First-principles data

unsupported (101) slab of rutile TiO₂ (space group P42/mnm) containing 10 cation layers, clean surface by one-shot HSE06 on r²SCAN+rVV10 orbitals and geometries (remark: not checked against measurements; the k-mesh can miss a band edge) → ionisation energy (mean of both faces) 7.62 eV
polar o-phase (Pca21) HfO₂ (101) film with 8 layers of metal ions and vacuum on both sides, polarization along c, 1 NH₂⁻ adsorbed on the positive surface and 1 H⁺ on the negative surface per 36 Å² cell by one-shot HSE06 on r²SCAN+rVV10 orbitals and geometries (remark: not checked against measurements; sensitive to the arrangement of H; the k-mesh can miss a band edge) → ionisation energy (polarization's positive face) 6.95 eV, ionisation energy (polarization's negative face) 6.59 eV, electron affinity (polarization's positive face) 1.74 eV, electron affinity (polarization's negative face) 1.38 eV, calculated band gap (counting any surface states) 5.21 eV
a free-standing (001) film of 6 cation layers cut from monoclinic (P21/c) ZrO2, at +1.5% biaxial strain, bare by r²SCAN+rVV10 (remark: not checked against measurements; the k-mesh can miss a band edge) → ionisation energy (mean of both faces) 7.20 eV, electron affinity (mean of both faces) 3.28 eV, calculated band gap (counting any surface states) 3.92 eV
unsupported (-111) nanosheet comprising 6 cationic layers of m-HfO₂ (P21/c), bare, doped with 1 Zr for Hf per 44 Å² cell, dopants in the middle layers by one-shot HSE06 on r²SCAN+rVV10 orbitals and geometries (remark: not checked against measurements; the k-mesh can miss a band edge) → ionisation energy (face with the higher vacuum level) 7.60 eV, ionisation energy (face with the lower vacuum level) 7.57 eV, electron affinity (face with the higher vacuum level) 2.30 eV, electron affinity (face with the lower vacuum level) 2.27 eV, calculated band gap (counting any surface states) 5.30 eV